First-principles data

2H-SiC (P63mc) (-2.25% uniaxial deformation along [11-20]) was studied in WC, where its directionally averaged hole effective mass (harmonic mean) equals 0.690 m₀. Measurements on unstrained SiC (6H, P63mc) find a hole mass of 1 m_e. ordered AlAs0.75Sb0.25 (R3m) ((0001) biaxial strain, ε_∥ = +2%, ε_⊥ = 0) was studied in PET-OMAD-S (machine-learned potential) (remark: without LO-TO splitting), where its top zone-centre optical mode equals 349 1/cm. ordered Ga0.5Al0.5N (P3m1) (+1% isotropic strain within the (0001) plane) was studied in GGA-PBEsol, where its strain along the (0001) plane normal equals -0.514 %. Al3BN4 (Cmc21) was studied in r²SCAN0, where its calculated lowest direct band-gap energy E_dir equals 6.292 eV. ordered In1.5Al0.5O3 (R-3) (R3 chemical order, 12% hetero-pairs) was studied in GGA-PBEsol, where its theoretical density equals 6.628 g/cm3, its average distance from each atom to its closest neighbor equals 2.034 Å, its a-axis lattice constant equals 5.309 Å and its lattice constant c equals 28.78 Å. Co2Pt3Ni (C2/m) was studied in GGA-PBEsol, where its d_min(Co–first shell) equals 2.551 Å and its longest Co–neighbour distance in the first coordination sphere equals 2.736 Å. MnGeS2 (Pmmm) was studied in PET-OMat-S (machine-learned potential), where its θ_D^el equals 380.9 K. ordered Hg0.5Zn0.5Se0.5Te0.5 (P3m1) was studied in SevenNet-l3i5 (machine-learned potential), where its modulus of rigidity (Hill average) equals 12.66 GPa, its Young's modulus E in the Hill approximation equals 34.21 GPa, its elastic stiffness coefficient c11 equals 51.62 GPa, its elastic stiffness coefficient c12 equals 31.64 GPa, its elastic stiffness coefficient c13 equals 26.34 GPa and its elastic stiffness coefficient c33 equals 73.96 GPa. Within HSE, a sheet of GeSSe (-2.4% uniaxial strain in its plane, at right angles to a shortest lattice vector) is found to have a calculated lowest direct band-gap energy E_dir of 1.363 eV. A sheet of Ga4Te2SeS (-2.4% biaxial strain in its plane) was studied in PET-OMat-S (machine-learned potential), where its E_strained − E_unstrained equals 9.946 meV/atom and its average in-plane stress (tensile positive) equals -2.072 N/m. Within GFN1-xTB (tight binding), ordered InP0.25As0.75 (Cmm2) (+3.6% isotropic strain within the (100) plane) (remark: without LO-TO splitting) is found to have a top zone-centre optical mode of 308 1/cm. GaAl2P2As (Cm) was studied in r²SCAN, where its electron effective mass m* equals 0.34 m₀.